DFT results

formula; symmetry; experimental value; functional; result
KMgNiF7; C2/m; -; r2SCAN; "ρ 3.26 g/cm^3; decomposition energy (negative if stable) 40 meV per atom; cohesive energy Ec 4.00 eV/atom"
TiNbSn intermetallic; P6₃/mmc; -; r2SCAN; magnetic moment per atom 0.00 μB per atom
CrVTe₂I; Pnma; -; r2SCAN+rVV10; cell volume per atom 26.4 Å^3/atom
KAlP2S6; P312; -; r2SCAN; cell volume per atom 24.8 Å^3/atom
Ba₅Sb₃ (barium antimonide); P6₃/mcm; density 5.25 g/cm³ (Mn5Si3 type, X-ray diffraction); r2SCAN; "ρ 5.03 g/cm^3; decomposition energy (negative if stable) -34 meV per atom; cohesive energy Ec 3.47 eV/atom"
Rb2PtC2; P-3m1; -; G₀W₀@r2SCAN; computed Eg,dir − Eg (G0W0, no excitonic effects) 0.00 eV
SmAg₃(PO₄)₃; Fm3̄c; -; r2SCAN; cell volume per atom 13.8 Å^3/atom
HgTe (mercury telluride); Cmce; -; r2SCAN+rVV10; O₂ uptake by weight in the first reaction step 9.7 %
Li₂CuAg₂Al intermetallic; I4/mmm; -; r2SCAN; cell volume per atom 14.4 Å^3/atom
C15 LaPt₂; Fd3̄m; -; PBE; heat of formation -1.07 eV/atom
Li4V2O7; C2/m; -; PBE; cell volume per atom 13.9 Å^3/atom
Bi₂TiO₅ (bismuth titanium oxide); Cmc2₁; -; PBE; cell volume per atom 16.3 Å^3/atom